Computed values

the Cu2CdGeSe2S2(120) surface [Pmn2_1] was studied in r2SCAN meta-GGA, where its surface energy equals 0.26 J/m2.

Within r2SCAN meta-GGA, the (221) surface of Al31Si [Pm-3m] is found to have a surface energy of 1.04 J/m2.

the Ag2InGaTe4(110) surface [I-4] was studied in r2SCAN meta-GGA, where its surface energy equals 0.49 J/m2.

the Ba3NiTa2O9(11-20) surface [P-3m1] was studied in r2SCAN meta-GGA, where its surface energy equals 1.23 J/m2.

the La3As4(310) surface [I-43d] was studied in r2SCAN meta-GGA, where its surface energy equals 0.43 J/m2.

The (101) surface of Mg3Mo2O9 [Pnma] was studied in r2SCAN meta-GGA, where its surface energy equals 0.67 J/m2.

Within r2SCAN meta-GGA, the Cd2Sn2Sb3As(110) surface [C2] is found to have a surface energy of 0.50 J/m2.

Within r2SCAN+rVV10, the (12-30) surface of KMo3Te3 [P63/m] is found to have a surface energy of 0.33 J/m2.

Within r2SCAN meta-GGA, the (010) surface of ErTaO4 [C2/c] is found to have a surface energy of 0.80 J/m2.

Within r2SCAN meta-GGA, the Sc4Mg3Cu(110) surface [P4/mmm] is found to have a surface energy of 1.18 J/m2.

Within r2SCAN meta-GGA, the Ti2RhAl(112) surface [I4/mmm] is found to have a surface energy of 1.82 J/m2.

the Fe3Ni12Ge(111) surface [Im-3m] was studied in r2SCAN meta-GGA, where its surface energy equals 2.11 J/m2.

the Mn2Ni(013) surface [Pnma] was studied in r2SCAN meta-GGA, where its surface energy equals 1.80 J/m2.

Within r2SCAN meta-GGA, the CdZn4Te5(11-20) surface [P3m1] is found to have a surface energy of 0.24 J/m2.

the AcGe2(107) surface [I4_1/amd] was studied in r2SCAN meta-GGA, where its surface energy equals 0.65 J/m2.

the LiSi2N3(110) surface [Cmc2_1] was studied in r2SCAN+rVV10, where its surface energy equals 2.05 J/m2.

the As3Se2(01-15) surface [R-3m] was studied in r2SCAN+rVV10 (remark: perhaps lowered by a distortion), where its surface energy equals 0.23 J/m2.

the AgGaAl2(10-17) surface [R-3m] was studied in r2SCAN meta-GGA, where its surface energy equals 0.73 J/m2.

the NaHf3N4(021) surface [Cmmm] was studied in r2SCAN meta-GGA, where its surface energy equals 1.29 J/m2.

the Ag2SiSeS2(010) surface [Imm2] was studied in r2SCAN+rVV10, where its surface energy equals 0.38 J/m2.

Within r2SCAN meta-GGA, the (11-23) surface of NiRh3Cd2 [R-3m] (no spin) is found to have a surface energy of 1.60 J/m2.

The (11-1) surface of Sr15Co8SnNb8O48 [C2] (no spin) was studied in r2SCAN+U (remark: may be polar), where its surface energy equals 1.61 J/m2.

Within r2SCAN meta-GGA, the Ti2Ta3Mo4(0001) surface [P-3m1] is found to have a surface energy of 2.80 J/m2.

the Pr3BiO6(0001) surface [R-3] was studied in r2SCAN meta-GGA, where its surface energy equals 0.78 J/m2.